DFT results

hafnium zirconium nitride Hf₂Zr₃N₄ (P3̄m1), (101̄0)-oriented surface, t_film = 11.1 Å | DFT (r2SCAN) | DOS near E_F (about ±0.2 eV) 0.515 states/eV per atom